First-principles data

With SCAN, we obtain for AsSbSeTe2 (Imm2, no. 44) (remark: doubtful: it includes the strain energy of another functional's geometry) an E_form of 0.09 eV/atom.
With r2SCAN, we obtain for Si3GePb2 (F222, no. 22) (lattice parameters set to Si3GeSn2 values) a calculated bandgap energy of 0.00 eV.